{"compound": "the gas-phase ion-pair formation e⁻ + La(iPrCp) → La⁺ + iPrCp⁻ + e⁻", "method": "B2GP-PLYP-D3(BJ)//ωB97X-D3(BJ)", "remark": "not checked against measurements; a ground state's spin is unsure; an atom's spin-orbit lowering may be too small", "thermodynamic threshold (T = 0 K) [eV]": 8.07}
{"compound": "elementary step CH3C(CH)(CH3)NH2* + O* → CH3C(C)(CH3)NH2* + OH* on Ru(0001)", "method": "optB88-vdW//rev-vdW-DF2", "remark": "the same calculation in rev-vdW-DF2 missed its lab check", "activation energy E_a (reference: reactants adsorbed separately) [eV]": 1.45}
{"compound": "gaseous SbOBr3", "system": "name: tribromooxoantimony", "method": "CCSD(T)//ωB97X-D3(BJ)", "remark": "not checked against measurements", "vertical ionization potential [eV]": 10.52, "IE_ad [eV]": 9.89, "vertical electron affinity EA_v [eV]": 1.90, "electron affinity (adiabatic) [eV]": 3.07, "VDE (anion) [eV]": 3.77}
{"compound": "gas-phase dissociative ionization e⁻ + Ni(CO)3(thf) → Ni(CO)3⁺ + THF + 2 e⁻", "system": "thf: tetrahydrofuran", "method": "B2GP-PLYP-D3(BJ)//ωB97X-D3(BJ)", "remark": "not checked against measurements; the double hybrid and the other functionals disagree", "thermodynamic threshold (T = 0 K) [eV]": 10.35}
{"compound": "aqueous cleavage of the Hf-O bond of Hf(OH)3-OTi(OH)3 (a cluster model of doped or mixed HfO2) by F⁻", "system": "3 added explicit waters, c(etchant) = 1 mol/L, via initial addition of the new group to the metal", "method": "r2SCAN-D4/SMD//B3LYP-D4", "remark": "this method missed its lab check; the metal has fewer neighbors than in many solids, so may react far more easily than its film; the metal may hold too few waters; ωB97M-V's barriers on metals are below measured ones; forms with a further bridge, which can be much lower, were left out", "maximum Gibbs energy rise from the reactants or any minimum to a later transition state at 25 °C [kJ mol⁻¹]": 55.5, "lg(k/s⁻¹) per bond from Eyring theory at 25 °C and c(etchant) = 1 mol/L": 3.1}
{"compound": "gas-phase reaction Pb(OEt)4 → Pb(OH)(OEt)3 + C2H4", "method": "r2SCAN-D4//ωB97M-V", "remark": "not checked against measurements", "single-step enthalpy barrier at 298 K [kJ mol⁻¹]": 209.2}
{"compound": "Co at the coincidence interface of Ir(111) with N-terminated TiN(111)", "system": "most stable interstitial site, one solute atom per 1.02 nm², matched at 16:13 surface cells, rotated by 13.9°, TiN strained by 0.8% and 0.8%", "method": "r²SCAN", "remark": "not checked against measurements; an idealized interface, with no sites tried inside the TiN", "solute binding energy relative to a substitutional site in bulk Ir, negative if bound [eV]": -0.64}
{"compound": "Rb interstitial in a-Si3N4", "system": "charge state q = +1, electron chemical potential at midgap, average over the cells' most stable sites", "method": "r2SCAN+rVV10 on r2SCAN geometries", "remark": "not checked against measurements; a learned potential made the glass; the guest binds to a flaw of the glass in some cells; the glass settled further in some cells", "E_sol (ref. bulk Rb) [eV]": -0.41, "solution energy with a gas-phase Rb atom as reference [eV]": -1.24}
{"compound": "production of NCO⁻ plus Te(NCO) by dissociative attachment of a free electron to vapor-phase Te(NCO)2", "method": "ωB97M-V//ωB97X-D3(BJ)", "remark": "not checked against measurements", "thermodynamic threshold (T = 0 K) [eV]": -1.03}
{"compound": "substitutional Bi on the Se site in freestanding 1T-PtSe2 monolayer", "method": "rev-vdW-DF2", "remark": "not checked against measurements", "E_f (q = 0) vs. solid Bi and solid Se [eV]": 1.06}
{"compound": "the gas-phase reaction InH2(NiPr2) → InH2(NHiPr) + propene", "method": "ωB97M-V//PBE0-D3(BJ)", "remark": "not checked against measurements", "single-step enthalpy barrier at 298 K [kJ mol⁻¹]": 263.1, "Gibbs free energy of activation at 298 K and 1 bar (one step) [kJ mol⁻¹]": 261, "Gibbs free energy of activation at 500 K and 1 bar (one step) [kJ mol⁻¹]": 260, "Gibbs free energy of activation at 700 K and 1 bar (one step) [kJ mol⁻¹]": 260}
{"compound": "gas-phase dissociation TaCl2(OMe)⁻ → TaCl(OMe) + Cl⁻", "method": "ωB97M-V//ωB97X-D3(BJ)", "remark": "not checked against measurements; a ground state's spin is unsure; spin-contaminated", "fragmentation energy at 0 K [eV]": 1.87}
{"compound": "P-for-Ta substitution in amorphous Ta36Si14N50", "system": "unweighted average over sites", "method": "RPBE on r2SCAN geometries", "remark": "not checked against measurements; a learned potential made the glass; only 1 site gave a value; sites were chosen for an easy hop of the host's atom", "jump barrier into an adjacent tantalum vacancy [eV]": 1.75}
{"compound": "gas-phase reaction SeH(OEt) → SeH(OH) + C2H4", "method": "CCSD(T)//PBE0-D3(BJ)", "remark": "not checked against measurements", "reaction enthalpy at 298 K [kJ mol⁻¹]": 64.6}
{"compound": "La/Ta co-substituted Pca2₁ ZrO2 (La on 6.25% of cation sites, Ta on 6.25% of cation sites)", "system": "(001) growth plane, -2% biaxial strain, disorder represented by a single quasi-random Zr28La2Ta2O64 supercell", "method": "r2SCAN+rVV10", "mean Z* of La [e]": 4.39, "mean Z* of Zr [e]": 5.40, "mean Z* of Ta [e]": 6.31, "mean Z* of O [e]": -2.69}
{"compound": "HfZrO4", "space_group": "P21", "system": "tantalum substituting for zirconium, ordered phase of the alloy", "method": "DD-RSH-CAM", "remark": "spin-orbit coupling matters here, and is left out; less sure for a partly filled d or f shell; this method missed its lab check", "(+1/0) charge transition level above the VBM [eV]": 5.27, "(+1/0) charge transition level below the CBM [eV]": 1.47, "(0/-1) charge transition level above the VBM [eV]": 5.72, "(0/-1) charge transition level below the CBM [eV]": 1.02}
{"compound": "wurtzite AlN with Gd on 8.33% of the cation sites", "system": "(0001) film at -2% biaxial strain, one quasi-random Al44Gd4N48 cell", "method": "r²SCAN", "remark": "not checked against measurements", "c-axis longitudinal acoustic velocity with piezoelectric stiffening [km s⁻¹]": 9.89}
{"compound": "gaseous TeO(OH)", "system": "name: hydroxooxotellurium", "method": "ωB97M-V//ωB97X-D3(BJ)", "remark": "not checked against measurements", "vertical ionization potential [eV]": 8.90, "IE_ad [eV]": 8.78, "vertical electron affinity EA_v [eV]": 1.42, "electron affinity (adiabatic) [eV]": 1.68, "VDE (anion) [eV]": 1.83}
{"compound": "vacuum-separated ZrO2 (001) slab containing 6 cation planes and constructed from the non-centrosymmetric orthorhombic structure (space group Pca2_1)", "system": "polar axis c, 1×2 cell, with 2 × (OH⁻ added on the positive face and H⁺ added on the negative face), doped with 2 N for O and 1 O vacancy per 53 Å² cell, dopants in the outermost cation layer at the polarization's positive face", "method": "r2SCAN+rVV10", "remark": "not checked against measurements; includes a lasting rearrangement of the host; sensitive to the arrangement of H; the k-mesh can miss a band edge", "ionization potential (IP) on the positive-polarization side [eV]": 6.89, "IE of the P⁻ face [eV]": 5.37, "E_ea (positively polarised face) [eV]": 3.28, "electron affinity χ of the negatively poled surface [eV]": 1.76, "computed energy gap (counting any surface states) [eV]": 3.61}
{"compound": "clean GaAs(001) with the c(4×4)β reconstruction", "system": "reaction Si2H6(g) → SiH3* + SiH3* (dissociative adsorption) at the two atoms of one dimer (bare As and bare As), middle dimer of the dimer group, 1.28 nm² slab cell", "method": "r2SCAN+rVV10", "remark": "this method missed its lab check on barriers", "activation energy from the adsorbed state [eV]": 1.79, "TS energy vs. separated reactants [eV]": 1.46, "maximum uphill energy along the reaction pathway, from any state to any later one [eV]": 1.79}
{"compound": "the aqueous cleavage of the Si-N bond of Si(OH)3-NH2 (a cluster model of silicon nitride) by H3PO4 with H3O⁺", "system": "3 further explicit waters, etchant at 1 mol/L, its parts already together, associative path", "method": "ωB97M-V/SMD//B3LYP-D4", "remark": "this method missed its lab check; ωB97M-V's Si-N barriers are far below those from measured etch rates", "in vacuo electronic energy contribution to the free energy of activation at 25 °C [kJ mol⁻¹]": 28.8, "continuum solvation component of the Gibbs free energy barrier at 25 °C [kJ mol⁻¹]": 12.2, "ΔZPVE term in ΔG‡ (25 °C) [kJ mol⁻¹]": -14.4, "thermal enthalpy component of the free energy barrier at 25 °C [kJ mol⁻¹]": 2.9, "entropy term (-TΔS) of the free energy barrier at 25 °C [kJ mol⁻¹]": -6.2}
{"compound": "amorphous In-Ga-Zn-O (In:Ga:Zn = 3:2:1)", "system": "O atom (bonded to 1 In and 2 Ga; 3.05 Å from the defect) at an O vacancy holding one H (charge -1; as H on metal; the missing O was bonded to 3 In and 1 Ga; nearest metals Ga at 2.0 Å, In at 2.3 Å, In at 2.3 Å, In at 2.8 Å and Zn at 3.5 Å)", "method": "LAK on r2SCAN geometries", "remark": "such values missed their lab check; a learned potential made the glass; it may ionize in a larger cell; metals trap two of the electrons, and in HSE06 such forms are almost never as stable as charge +1; includes a lasting rearrangement of the glass", "electric quadrupole coupling constant C_Q of the O-17 nucleus [MHz]": 5.39}
{"compound": "zincblende GeSi", "space_group": "F-43m", "system": "calcium substituting for silicon, ordered approximant, 1e20 defects/cc, charge state 0, Ca in its relaxed off-site position", "method": "HSE06 (partly with r2SCAN force constants) + T-matrix and Boltzmann transport", "remark": "the same calculation in r2SCAN missed its lab check; rough, as its electronic state depends on the k-points; the real, disordered material conducts heat much less well; rough, as it relaxed to another structure than r2SCAN's; that move may be an artifact of one k-point; rough, as its distortion may be an artifact of one k-point", "relative reduction in κ_ph (300 K) [%]": 81, "defect-induced thermal resistivity at 300 K [m K/kW]": 33}
{"compound": "reaction cyclo[CCHCHCHCH]* → CHCHCHCCH* on Hf/N-terminated HfN(100)", "method": "harmonic transition-state theory on r2SCAN+rVV10//rev-vdW-DF2", "remark": "the same calculation in rev-vdW-DF2 missed its lab check on barriers; the program warned about an electronic state", "log₁₀ of the forward rate constant k_f (s⁻¹) at 200 °C": -5.9, "log₁₀ of the forward rate constant k_f (s⁻¹) at 300 °C": -2.6, "log₁₀ of the forward rate constant k_f (s⁻¹) at 400 °C": -0.3, "log10(k_rev/s⁻¹) at 300 °C": 6.4}